Simulation summary

| Formula | Case | Functional | Remark | Quadrupole coupling C_Q of ⁶⁷Zn [MHz] |
|---|---|---|---|---|
| a-InGaZnO4 | Zn atom (bonded to 4 O at 1.92 to 2.11 Å), quenched structure 1, no defects | LAK on r2SCAN geometries | such values missed their lab check; a learned potential made the glass | 17.1 |